When BiSb11Te12 (space group C2/m) (far pair) is calculated with MS-B86bl (remark: doubtful: it includes the strain energy of another functional's geometry), the pair association energy (negative favors association) is 0.001 eV.

We ran SevenNet-0 (machine-learned potential) on N<sub>9</sub>Ta<sub>8</sub>V (space group Cc, No. 9) (middle pair) (remark: doubtful: the cell, or its vacuum, may be too small for this result) and found that its pair association energy (negative favors association) is -0.036 eV.

When Bi<sub>8</sub>ClSe<sub>5</sub> (space group R-3m, No. 166) (far pair) is calculated with rVV10 (remark: doubtful), the pair association energy (negative favors association) is 0.248 eV.

We ran r2SCAN on Ti2Cu2Al11Ga (space group P1) (close pair) (remark: doubtful: the cells may differ in a second way, such as a distortion that only some of them made, so their differences needn't come from the stated change) and found that its pair association energy (negative favors association) is -0.098 eV.

When AsCu<sub>2</sub>Hf<sub>2</sub>S<sub>7</sub>Sc<sub>2</sub> (space group P2<sub>1</sub>/m, No. 11) (middle pair) is calculated with r2SCAN+SOC (remark: doubtful: the cell, or its vacuum, may be too small for this result), the pair association energy (negative favors association) is -0.232 eV.

When AsBe<sub>13</sub>Te<sub>12</sub> (space group P1, No. 1) (close pair) is calculated with HSE06+D3(BJ) (remark: doubtful: it includes the strain energy of another functional's geometry), the pair association energy (negative favors association) is -0.013 eV.

When Ag<sub>2</sub>Ni<sub>10</sub>Sb<sub>3</sub>Zn (space group Pmm2, No. 25) (far pair) is calculated with PET-MAD-S 1.6 (machine-learned potential), the pair association energy (negative favors association) is -0.585 eV.

When LiRh<sub>4</sub>Sn<sub>7</sub> (space group P1, No. 1) (middle pair) is calculated with PBEsol (remark: doubtful: the cell, or its vacuum, may be too small for this result), the pair association energy (negative favors association) is 0.074 eV.

When ordered In<sub>0.125</sub>Ga<sub>0.875</sub>As<sub>0.125</sub>P<sub>0.875</sub> (space group Pmm2, No. 25) (close pair) is calculated with SCAN0 (remark: doubtful: it includes the strain energy of another functional's geometry), the pair association energy (negative favors association) is 0.008 eV.

When Al<sub>2</sub>Ga<sub>19</sub>Ir<sub>6</sub>Sc<sub>3</sub> (space group P1, No. 1) (middle pair) is calculated with PBEsol (remark: doubtful: the cells may differ in a second way, such as a distortion that only some of them made, so their differences needn't come from the stated change), the pair association energy (negative favors association) is -0.300 eV.

When ZrAl8B18 (space group C2/c) (middle pair) is calculated with MS-B86bl (remark: doubtful: it includes the strain energy of another functional's geometry), the pair association energy (negative favors association) is 0.288 eV.

When Se<sub>4</sub>Ta<sub>7</sub>Y (space group Imm2, No. 44) (far pair) is calculated with HSE06+D3(BJ) (remark: doubtful: it includes the strain energy of another functional's geometry), the pair association energy (negative favors association) is -2.976 eV.

We ran r2SCAN on Na<sub>2</sub>Pb<sub>25</sub>Se<sub>27</sub> (space group I4mm, No. 107) (middle pair) (remark: doubtful) and found that its pair association energy (negative favors association) is 0.485 eV.

When Al<sub>7</sub>C<sub>4</sub>GeO<sub>4</sub> (space group Cm, No. 8) (close pair) is calculated with PET-MAD-S 1.6+D3(BJ) (machine-learned potential), the pair association energy (negative favors association) is -0.048 eV.

We ran r2SCAN+D3(BJ)-ATM on IMg<sub>2</sub>S<sub>2</sub>Te<sub>5</sub>Zn<sub>6</sub> (space group Cm, No. 8) (middle pair) (remark: doubtful: it includes the strain energy of another functional's geometry) and found that its pair association energy (negative favors association) is -0.622 eV.

When Mn4InCo7Si4 (space group Immm) (close pair) is calculated with PBEsol (remark: doubtful), the pair association energy (negative favors association) is -0.427 eV.

When ordered Mg<sub>0.125</sub>Cd<sub>0.875</sub>Se<sub>0.5</sub>Te<sub>0.5</sub> (space group Cm, No. 8) (close pair) is calculated with PET-OMAD-S (machine-learned potential) (remark: doubtful: the cells may differ in a second way, such as a distortion that only some of them made, so their differences needn't come from the stated change), the pair association energy (negative favors association) is -0.252 eV.

We ran r2SCAN+SOC on Al<sub>27</sub>Ir<sub>8</sub>Ta (space group R3m, No. 160) (far pair) (remark: doubtful: it includes the strain energy of another functional's geometry) and found that its pair association energy (negative favors association) is 0.514 eV.

When In<sub>7</sub>P<sub>8</sub>Y (space group Fmmm, No. 69) (close pair) is calculated with PET-MAD-S 1.6 (machine-learned potential), the pair association energy (negative favors association) is -0.138 eV.

We ran MACE-MPA-0 (machine-learned potential) on Y4IrSi7 (space group P-6m2) (middle pair) (remark: doubtful: the cell, or its vacuum, may be too small for this result) and found that its pair association energy (negative favors association) is 0.380 eV.

When Al<sub>6</sub>As<sub>10</sub>Ga<sub>9</sub>P<sub>3</sub>Te<sub>2</sub> (space group P1, No. 1) (close pair) is calculated with SevenNet-0+D3(BJ) (machine-learned potential) (remark: doubtful: a label or description may not fit the structure that was computed), the pair association energy (negative favors association) is 0.153 eV.

We ran HSE06 on CdMo11Ir4 (space group Immm) (close pair) (remark: doubtful: it includes the strain energy of another functional's geometry) and found that its pair association energy (negative favors association) is -0.178 eV.

When Al<sub>25</sub>Sc<sub>2</sub>Ti<sub>9</sub> (space group Cm, No. 8) (close pair) is calculated with HSE06 (remark: doubtful: it includes the strain energy of another functional's geometry), the pair association energy (negative favors association) is 0.568 eV.

When C<sub>33</sub>O<sub>2</sub>Si<sub>35</sub> (space group P3, No. 143) (far pair) is calculated with HSE06 (remark: doubtful: it includes the strain energy of another functional's geometry), the pair association energy (negative favors association) is 0.770 eV.

When C<sub>12</sub>Nb<sub>7</sub>P<sub>2</sub>Ta<sub>7</sub>V<sub>7</sub> (space group P1, No. 1) (middle pair) is calculated with LDA (remark: doubtful: it includes the strain energy of another functional's geometry), the pair association energy (negative favors association) is -0.101 eV.

When Ba4Te2PS7 (space group P1) (far pair) is calculated with PBEsol+D3(BJ) (remark: doubtful: it includes the strain energy of another functional's geometry), the pair association energy (negative favors association) is -2.452 eV.

We ran HSE06 on Pd8Te7Cl (space group P-3m1) (far pair) (remark: doubtful: it includes the strain energy of another functional's geometry) and found that its pair association energy (negative favors association) is -0.047 eV.

When Al<sub>10</sub>As<sub>5</sub>Ga<sub>2</sub>Sb<sub>6</sub>Si (space group Cm, No. 8) (far pair) is calculated with PBEsol (remark: doubtful: the reference from which the result counts may be unsound), the pair association energy (negative favors association) is 0.136 eV.

When Sc4Al4SO11 (space group P1) (close pair) is calculated with r2SCAN, the pair association energy (negative favors association) is -0.785 eV.

When Ga9TeSe5S3 (space group P3) (far pair) is calculated with SCAN (remark: doubtful: it includes the strain energy of another functional's geometry), the pair association energy (negative favors association) is -0.009 eV.

We ran HSE06 on AgPd<sub>8</sub>ZnZr<sub>2</sub> (space group I4mm, No. 107) (middle pair) (remark: doubtful: it includes the strain energy of another functional's geometry) and found that its pair association energy (negative favors association) is -1.022 eV.

We ran PBEsol on Ca<sub>7</sub>Mg<sub>2</sub>N<sub>5</sub>S (space group P1, No. 1) (middle pair) (remark: doubtful: the reference from which the result counts may be unsound) and found that its pair association energy (negative favors association) is 0.351 eV.